crystal, symmetry, case, theory, remark, result
AsFeO4, "Pmn21, #31", "Ge_Fe defect, sublattice concentration 1/4", DFT-r2SCAN, not the ground state, net spin moment of the cell 14 μB; largest spin moment on one atom 4.028 μB
ilmenite NiO3Ti, -, "Sc_Ti defect, sublattice concentration 1/8", DFT (LDA), "not the ground state; doubtful: the moment doesn't fit the electron count, so bands are partly filled on this k-mesh", calculated widest gap near the Fermi level 0.259 eV; calculated gap between filled and empty levels 0.000 eV
(010) Cu2GeO3 surface, "Cc, #9", d_slab = 10.6 Å, DFT-PBEsol, -, ionization potential 6.14 eV
Al4Nb2Zr, "I4/mmm, #139", -, revTPSS, -, density of states within about 0.4 eV of the Fermi level 0.445 states/eV per atom